compound	theory	remark	ΔG_ads (harmonic approximation, 200 °C, 10 Pa) [eV]	ΔG_ads (harmonic approximation, 300 °C, 10 Pa) [eV]	ΔG_ads (harmonic approximation, 400 °C, 10 Pa) [eV]
CpH/Al-terminated Ni2Al3(10-11)	r2SCAN+rVV10//rev-vdW-DF2	the same calculation in rev-vdW-DF2 missed its lab check on binding energies	-0.77	-0.49	-0.21
CH3CH2CH3 on the Al-terminated (100) surface of NiAl	r2SCAN+rVV10//rev-vdW-DF2	the same calculation in rev-vdW-DF2 missed its lab check on binding energies	0.77	0.98	1.18